Computed values

r2SCANh predicts that HfCu$_6$Si$_2$ [#123] has a formation energy per atom of -0.21 eV/atom.